At the r2SCAN+rVV10 on r2SCAN geometries level, one impact of a neutral 6.8 eV Xe atom on pristine platinum (111) surface (θi = 30° from the normal, impact parameters b1 = 0.83 Å and b2 = 1.94 Å (both top-layer Pt), Ts = 0 K, at F_max on the projectile) (remark: not checked against measurements; one trajectory, not a mean) shows a potential energy relative to the slab at rest and the projectile at infinity of 3.69 eV.